HSE gives Fe2Ni11O14 (space group #51) a V/N of 9.5 A^3/atom.
r²SCAN predicts that Bi2O2(SO3) (space group P1) has a V/N of 14.5 A^3/atom.